Simulation summary

BaB₂SiSe₆ (P1, No. 1) by PBEsol → lowest zone-centre optic mode frequency (negative when imaginary) 59.63 cm^-1, direction-averaged optical dielectric constant 7.436, static refractive index n(0) averaged over directions 2.727
PtCu2 (Fm-3m) by HSE06 → lowest zone-centre optic mode frequency (negative when imaginary) 168.2 cm^-1
Te2O2I7Br (P1), on the lattice of W2O2I7Br by rVV10 → lowest zone-centre optic mode frequency (negative when imaginary) 20.26 cm^-1
rock-salt scandium nitride (Fm3̄m, No. 225), +3% (110) biaxial strain, out-of-plane dimension fixed by PET-OMat-S (machine-learned potential) → lowest zone-centre optic mode frequency (negative when imaginary) 181.9 cm^-1
Ba₂Au (P3̄m1, No. 164), +1.5% [112̄0]/[0001] shear strain by PET-OMat-S (machine-learned potential) → lowest zone-centre optic mode frequency (negative when imaginary) 57.62 cm^-1
fluorite-type SrCl2 (Fm-3m), -2.4% uniaxial strain along [110], other dimensions held by rev-vdW-DF2 → lowest zone-centre optic mode frequency (negative when imaginary) 146.1 cm^-1
Au2Cu2SnSb (I4mm), -2% biaxial strain in the (001) plane by PBEsol → lowest zone-centre optic mode frequency (negative when imaginary) 46.95 cm^-1
HfCuAg (I4mm, No. 107) by PBEsol → lowest zone-centre optic mode frequency (negative when imaginary) 130.0 cm^-1
Na2MoOF5 (I4mm) by HSE06 → lowest zone-centre optic mode frequency (negative when imaginary) -96.57 cm^-1
Al₄PAs₃ (Pmm2, No. 25) by PET-OMat-S (machine-learned potential) → lowest zone-centre optic mode frequency (negative when imaginary) 86.59 cm^-1, average κL at 300 K 44.06 W/(m·K), κl,avg (300 K, no isotope scattering) 44.06 W/(m·K)
CoIr₃Sb₄Se₄ (R3, No. 146) by PBEsol → lowest zone-centre optic mode frequency (negative when imaginary) 97.72 cm^-1
Ta₄Re (R3̄m, No. 166) by PBEsol → lowest zone-centre optic mode frequency (negative when imaginary) 139.2 cm^-1
IrSnTe (P2₁/c, No. 14), -4.5% (001) biaxial strain, out-of-plane dimension fixed by PBEsol → lowest zone-centre optic mode frequency (negative when imaginary) 68.12 cm^-1
Cu₂SiO₃ (Cmc2₁, No. 36), -0.8% isotropic strain within the (100) plane by r²SCAN+D3(BJ) → lowest zone-centre optic mode frequency (negative when imaginary) 54.98 cm^-1
La₃YSc₄Sb₄ (I4mm, No. 107), +1.8% [001]/[100] shear strain by PET-MAD-S 1.6 (machine-learned potential) → lowest zone-centre optic mode frequency (negative when imaginary) 69.63 cm^-1
LaCoZn (P6̄m2, No. 187) by PBEsol → lowest zone-centre optic mode frequency (negative when imaginary) 82.72 cm^-1